DFT results

1. amorphous mixed oxide of indium, gallium and zinc in the atomic proportions 10:1:1, O atom (bonded to 3 In; 3.77 Å from the defect) at interstitial H (charge -1; as H on metal; nearest metals In at 1.8 Å, Zn at 2.2 Å, In at 2.8 Å, In at 3.2 Å and In at 3.2 Å): HSE06 on r2SCAN geometries (remark: such values missed their lab check; a learned potential made the glass; usually not the lowest form at this charge; includes a lasting rearrangement of the glass) C_Q(¹⁷O) 4.66 MHz
2. indium zinc oxide (amorphous, 5 In per 1 Zn), O atom (bonded to 2 In and 1 Zn at 1.98 to 2.15 Å), pristine, quenched model 3: DFT-r2SCAN (remark: such values missed their lab check; a learned potential made the glass) C_Q(¹⁷O) 2.77 MHz, quadrupolar asymmetry parameter η_Q 0.39
3. indium zinc oxide (amorphous, 1 In per 2 Zn), O atom (bonded to 2 In and 2 Zn at 1.98 to 2.23 Å), pristine, quenched model 4: HSE06 on r2SCAN geometries (remark: such values missed their lab check; a learned potential made the glass; the sign means little, as η is near 1) C_Q(¹⁷O) 2.54 MHz
4. amorphous In-Ga-Zn oxide (In:Ga:Zn = 2:1:3), O atom (bonded to 1 Ga and 2 Zn; 3.58 Å from the defect) at interstitial H (charge -1; as H on metal; nearest metals Zn at 1.5 Å, Zn at 1.8 Å, Zn at 1.9 Å, Zn at 2.9 Å and Zn at 3.4 Å): LAK on r2SCAN geometries (remark: such values missed their lab check; a learned potential made the glass; usually not the lowest form at this charge; includes a lasting rearrangement of the glass) C_Q(¹⁷O) 3.80 MHz
5. indium zinc oxide (amorphous, 1 In per 3 Zn), O atom (neighbours Zn at 1.89 Å (which has 3 O), Zn at 1.91 Å (4 O), Zn at 1.92 Å (4 O); 2.89 Å from the defect) at an O vacancy holding one H (charge -1; as H on metal; the missing O was bonded to 1 In and 3 Zn; nearest metals Zn at 1.5 Å, Zn at 1.9 Å, In at 2.2 Å, Zn at 2.7 Å and Zn at 2.9 Å): DFT-r2SCAN (remark: such values missed their lab check; a learned potential made the glass; it may ionize in a larger cell; metals trap two of the electrons, and in HSE06 such forms are almost never as stable as charge +1; the sign means little, as η is near 1) C_Q(¹⁷O) 2.61 MHz, quadrupolar asymmetry parameter η_Q 0.92
6. amorphous mixed oxide of indium, gallium and zinc in the atomic proportions 2:1:2, O atom (bonded to 1 Ga and 3 Zn; 3.65 Å from the defect) at interstitial H (charge -1; as H on metal; nearest metals Zn at 1.6 Å, Ga at 1.8 Å, In at 2.8 Å, In at 3.1 Å and In at 3.3 Å): LAK on r2SCAN geometries (remark: such values missed their lab check; a learned potential made the glass; usually not the lowest form at this charge; the sign means little, as η is near 1) C_Q(¹⁷O) 2.47 MHz
7. indium gallium oxide (amorphous, 1 In per 2 Ga), O atom (bonded to 2 In and 1 Ga; 2.81 Å from the defect) at interstitial H (charge -1; as a hydroxyl; nearest metals Ga at 2.4 Å, Ga at 2.5 Å, Ga at 2.6 Å, Ga at 2.6 Å and In at 2.8 Å): LAK on r2SCAN geometries (remark: such values missed their lab check; a learned potential made the glass; metals trap two of the electrons, and in HSE06 such forms are almost never as stable as charge +1; includes a lasting rearrangement of the glass) C_Q(¹⁷O) 5.07 MHz
8. gallium zinc oxide (amorphous, 1 Ga per 1 Zn), O atom (bonded to 1 Ga and 2 Zn; 2.97 Å from the defect) at interstitial H (charge +1; as a hydroxyl; nearest metals Ga at 2.4 Å, Ga at 2.4 Å, Zn at 2.5 Å, Zn at 2.6 Å and Zn at 2.9 Å): LAK on r2SCAN geometries (remark: such values missed their lab check; a learned potential made the glass) C_Q(¹⁷O) 3.08 MHz
9. amorphous Ga2O3, O atom (bonded to 4 Ga at 1.93 to 2.10 Å), defect-free, quenched sample 7: DFT-r2SCAN (remark: such values missed their lab check; a learned potential made the glass) C_Q(¹⁷O) -1.80 MHz, quadrupolar asymmetry parameter η_Q 0.50
10. indium gallium oxide (amorphous, 1 In per 5 Ga), O atom (bonded to 3 Ga; 3.12 Å from the defect) at an O vacancy (charge 0; the missing O was bonded to 3 Ga; nearest metals Ga at 1.4 Å, Ga at 1.8 Å, Ga at 2.2 Å, Ga at 3.4 Å and Ga at 3.4 Å): HSE06 on r2SCAN geometries (remark: such values missed their lab check; a learned potential made the glass) C_Q(¹⁷O) 5.02 MHz
11. indium zinc oxide (amorphous, 2 In per 1 Zn), O atom (bonded to 2 In and 2 Zn; 3.17 Å from the defect) at an O vacancy holding two H (charge 0; as two H on metals; the missing O was bonded to 4 In; nearest metals In at 1.7 Å, In at 2.4 Å, In at 2.4 Å, In at 2.8 Å and Zn at 3.7 Å): HSE06 on r2SCAN geometries (remark: such values missed their lab check; a learned potential made the glass; includes a lasting rearrangement of the glass) C_Q(¹⁷O) 1.99 MHz
12. amorphous mixed oxide of indium, gallium and zinc in the atomic proportions 4:1:1, O atom (bonded to 3 In; 2.64 Å from the defect) at interstitial H (charge +1; as a hydroxyl; nearest metals In at 2.5 Å, In at 2.5 Å, In at 2.8 Å, In at 3.0 Å and In at 3.3 Å): LAK on r2SCAN geometries (remark: such values missed their lab check; a learned potential made the glass) C_Q(¹⁷O) 3.86 MHz
13. indium gallium oxide (amorphous, 2 In per 1 Ga), O atom (bonded to 3 In and 1 Ga; 3.32 Å from the defect) at an O vacancy with one H 2.6 Å away (charge -1; as H on metal; the missing O was bonded to 2 In and 1 Ga; the metals nearest to the vacant site are In at 1.4 Å, In at 1.9 Å, Ga at 2.2 Å, In at 3.4 Å and In at 3.4 Å): DFT-r2SCAN (remark: such values missed their lab check; a learned potential made the glass; metals trap two of the electrons, and in HSE06 such forms are almost never as stable as charge +1) C_Q(¹⁷O) -2.93 MHz, quadrupolar asymmetry parameter η_Q 0.23
14. gallium zinc oxide (amorphous, 5 Ga per 1 Zn), O atom (bonded to 3 Ga; 3.24 Å from the defect) at an O vacancy (charge 0; the missing O was bonded to 2 Ga and 1 Zn; nearest metals Ga at 1.6 Å, Ga at 1.6 Å, Zn at 2.3 Å, Ga at 2.9 Å and Ga at 3.2 Å): DFT-r2SCAN (remark: such values missed their lab check; a learned potential made the glass) C_Q(¹⁷O) 5.61 MHz, quadrupolar asymmetry parameter η_Q 0.58
15. gallium zinc oxide (amorphous, 2 Ga per 1 Zn), O atom (bonded to 2 Ga and 1 Zn; to 1 Ga and 2 Zn without the defect; 1.83 Å from the defect) at an O vacancy holding one H (charge -1; as H on metal; the missing O was bonded to 2 Ga and 1 Zn; nearest metals Zn at 1.8 Å, Ga at 1.8 Å, Ga at 2.4 Å, Ga at 3.0 Å and Ga at 3.2 Å): DFT-r2SCAN (remark: such values missed their lab check; a learned potential made the glass; it may ionize in a larger cell; metals trap two of the electrons) C_Q(¹⁷O) 3.28 MHz, quadrupolar asymmetry parameter η_Q 0.63
16. amorphous Ga-Zn oxide (Ga:Zn = 1:5), O atom (bonded to 2 Ga and 2 Zn at 1.82 to 2.50 Å), defect-free, quenched sample 7: DFT-r2SCAN (remark: such values missed their lab check; a learned potential made the glass; the sign means little, as η is near 1) C_Q(¹⁷O) -3.40 MHz, quadrupolar asymmetry parameter η_Q 0.99
17. amorphous In-Ga-Zn oxide (In:Ga:Zn = 1:3:6), O atom (bonded to 2 Ga and 1 Zn; to 2 Ga and 2 Zn without the defect; 3.75 Å from the defect) at an O vacancy (charge +2; the missing O was bonded to 1 Ga and 3 Zn; nearest metals Zn at 2.2 Å, Ga at 2.3 Å, Zn at 2.5 Å, Zn at 2.6 Å and Ga at 3.1 Å): HSE06 on r2SCAN geometries (remark: such values missed their lab check; a learned potential made the glass; includes a lasting rearrangement of the glass) C_Q(¹⁷O) 4.14 MHz
18. amorphous form of In2O3, O atom (bonded to 4 In; 3.77 Å from the defect) at an O vacancy holding two H (charge +2; as one H on metal and a hydroxyl; the missing O was bonded to 4 In; nearest metals In at 2.1 Å, In at 2.1 Å, In at 2.4 Å, In at 2.6 Å and In at 3.5 Å): HSE06 on r2SCAN geometries (remark: such values missed their lab check; a learned potential made the glass) C_Q(¹⁷O) 5.50 MHz
19. amorphous mixed oxide of indium, gallium and zinc in the atomic proportions 5:1:6, O atom (bonded to 1 In, 1 Ga and 1 Zn; 3.69 Å from the defect) at interstitial H (charge -1; as H on metal; nearest metals Zn at 1.6 Å, Zn at 1.7 Å, In at 3.1 Å, In at 3.4 Å and Zn at 3.4 Å): LAK on r2SCAN geometries (remark: such values missed their lab check; a learned potential made the glass; usually not the lowest form at this charge; includes a lasting rearrangement of the glass) C_Q(¹⁷O) 3.91 MHz
20. amorphous mixed oxide of indium, gallium and zinc in the atomic proportions 5:1:3, O atom (bonded to 1 Ga and 3 Zn; 3.16 Å from the defect) at an O vacancy holding one H (charge -1; as H on metal; the missing O was bonded to 2 In and 2 Zn; nearest metals Zn at 1.7 Å, Zn at 2.0 Å, In at 2.3 Å, In at 2.4 Å and Ga at 3.5 Å): DFT-r2SCAN (remark: such values missed their lab check; a learned potential made the glass; it may ionize in a larger cell; metals trap two of the electrons, and in HSE06 such forms are almost never as stable as charge +1) C_Q(¹⁷O) 3.40 MHz, quadrupolar asymmetry parameter η_Q 0.52
21. amorphous mixed oxide of indium, gallium and zinc in the atomic proportions 1:3:2, O atom (bonded to 1 In and 2 Ga; 3.94 Å from the defect) at interstitial H (charge +1; as a hydroxyl; nearest metals Ga at 2.5 Å, Ga at 2.5 Å, Ga at 3.3 Å, Zn at 3.4 Å and Ga at 3.5 Å): DFT-r2SCAN (remark: such values missed their lab check; a learned potential made the glass) C_Q(¹⁷O) 4.32 MHz, quadrupolar asymmetry parameter η_Q 0.20
22. amorphous mixed oxide of indium, gallium and zinc in the atomic proportions 4:2:3, O atom (bonded to 2 In, 1 Ga and 1 Zn; 3.54 Å from the defect) at interstitial H (charge +1; as a hydroxyl; nearest metals In at 2.6 Å, In at 2.7 Å, In at 2.8 Å, In at 2.9 Å and Ga at 3.1 Å): LAK on r2SCAN geometries (remark: such values missed their lab check; a learned potential made the glass) C_Q(¹⁷O) -3.07 MHz
23. amorphous Ga-Zn oxide (Ga:Zn = 1:2), O atom (bonded to 1 Ga and 3 Zn at 1.86 to 2.11 Å), defect-free, quenched sample 3: DFT-r2SCAN (remark: such values missed their lab check; a learned potential made the glass; the sign means little, as η is near 1) C_Q(¹⁷O) -3.39 MHz, quadrupolar asymmetry parameter η_Q 0.93
24. amorphous In-Ga-Zn oxide (In:Ga:Zn = 1:4:1), O atom (bonded to 3 Ga; to 3 Ga and 1 Zn without the defect; 2.11 Å from the defect) at interstitial H (charge -1; as a hydroxyl; nearest metals Zn at 2.3 Å, Ga at 2.3 Å, In at 2.5 Å, Ga at 2.8 Å and Ga at 3.0 Å): HSE06 on r2SCAN geometries (remark: such values missed their lab check; a learned potential made the glass; metals trap two of the electrons, and in HSE06 such forms are almost never as stable as charge +1) C_Q(¹⁷O) 4.79 MHz
25. amorphous In-Ga oxide (In:Ga = 3:1), O atom (bonded to 2 In and 1 Ga; to 2 In and 2 Ga without the defect; 1.54 Å from the defect) at interstitial H (charge -1; as a hydroxyl; nearest metals Ga at 2.3 Å, In at 2.4 Å, Ga at 2.6 Å, In at 2.6 Å and In at 3.4 Å): HSE06 on r2SCAN geometries (remark: such values missed their lab check; a learned potential made the glass; it may ionize in a larger cell; metals trap two of the electrons, and in HSE06 such forms are almost never as stable as charge +1; the sign means little, as η is near 1) C_Q(¹⁷O) 2.90 MHz
26. indium zinc oxide (amorphous, 1 In per 1 Zn), O atom (bonded to 2 In and 2 Zn at 2.01 to 2.28 Å), pristine, quenched model 6: DFT-r2SCAN (remark: such values missed their lab check; a learned potential made the glass) C_Q(¹⁷O) 1.62 MHz, quadrupolar asymmetry parameter η_Q 0.67
27. amorphous mixed oxide of indium, gallium and zinc in the atomic proportions 1:1:2, O atom (bonded to 2 In and 2 Zn at 1.96 to 2.54 Å), pristine, quenched model 7: HSE06 on r2SCAN geometries (remark: such values missed their lab check; a learned potential made the glass) C_Q(¹⁷O) 2.01 MHz
28. amorphous form of InGaZnO4, O atom (bonded to 1 In, 2 Ga and 1 Zn; 3.33 Å from the defect) at an O vacancy with one H 3.5 Å away (charge -1; as H on metal; the missing O was bonded to 3 In and 1 Ga; the metals nearest to the vacant site are In at 1.6 Å, In at 1.8 Å, In at 2.2 Å, Zn at 3.5 Å and Ga at 3.6 Å): DFT-r2SCAN (remark: such values missed their lab check; a learned potential made the glass; metals trap two of the electrons, and in HSE06 such forms are almost never as stable as charge +1) C_Q(¹⁷O) 3.48 MHz, quadrupolar asymmetry parameter η_Q 0.54
29. amorphous mixed oxide of indium, gallium and zinc in the atomic proportions 3:2:1, O atom (bonded to 3 In and 1 Ga; 3.66 Å from the defect) at an O vacancy (charge +2; the missing O was bonded to 2 In, 1 Ga and 1 Zn; nearest metals In at 2.5 Å, Zn at 2.5 Å, In at 2.6 Å, Ga at 3.1 Å and Ga at 3.1 Å): HSE06 on r2SCAN geometries (remark: such values missed their lab check; a learned potential made the glass) C_Q(¹⁷O) -2.06 MHz
30. amorphous mixed oxide of indium, gallium and zinc in the atomic proportions 2:3:1, O atom (bonded to 2 In and 2 Ga; to 1 In and 2 Ga without the defect; 3.95 Å from the defect) at an O vacancy (charge 0; the missing O was bonded to 2 In, 1 Ga and 1 Zn; nearest metals Zn at 1.4 Å, In at 1.8 Å, In at 2.3 Å, Ga at 2.7 Å and Ga at 3.8 Å): HSE06 on r2SCAN geometries (remark: such values missed their lab check; a learned potential made the glass) C_Q(¹⁷O) 3.44 MHz
31. amorphous In-Ga-Zn oxide (In:Ga:Zn = 1:2:1), O atom (bonded to 3 Ga; 3.26 Å from the defect) at interstitial H (charge +1; as a hydroxyl; nearest metals Ga at 2.5 Å, Zn at 2.5 Å, Zn at 2.6 Å, In at 2.8 Å and Ga at 3.0 Å): HSE06 on r2SCAN geometries (remark: such values missed their lab check; a learned potential made the glass) C_Q(¹⁷O) 6.55 MHz
32. indium gallium oxide (amorphous, 1 In per 1 Ga), O atom (bonded to 1 In and 2 Ga at 1.87 to 2.16 Å), pristine, quenched model 5: DFT-r2SCAN (remark: such values missed their lab check; a learned potential made the glass) C_Q(¹⁷O) 5.70 MHz, quadrupolar asymmetry parameter η_Q 0.26